[DFT (r2SCAN)] hexagonal B4NbSc(10-13) surface (P6/mmm): work function = 3.93 eV
[DFT (r2SCAN)] tetragonal CaCu4Si3(101) surface (P4/mmm): work function = 3.30 eV